DFT results

crystal; case; theory; remark; excess-electron MO fraction outside the free atoms' occupied AO shells (optimized anion) [%]; root-mean-square orbital radius r_rms of the excess electron (relaxed anion) [Å]
gaseous SnMe3(SMe); name: (methanethiolato)trimethyltin; ωB97M-V//ωB97X-D3(BJ); the ion is at best metastable; 5; 2.4
gaseous GaMe2(OH); name: hydroxodimethylgallium; ωB97M-V//ωB97X-D3(BJ); the ion is at best metastable; 16; 2.4